First-principles data

[rev-vdW-DF2] SnGeS₃ (space group P2₁/m, monoclinic): theoretical monolayer E_g,dir − E_g = 0.00 eV, isolated-layer ionization energy IE (work function if metallic) = 6.07 eV, vacuum level difference across the freestanding monolayer = 0.67 eV, theoretical E_g(monolayer) − E_g(bulk) = 0.94 eV, areal magnetization of an isolated monolayer = 0 μB per nm²
[r2SCAN] SrNi5Si3 (space group Cmcm): modulus of rigidity = 70 GPa, Young's modulus E = 181 GPa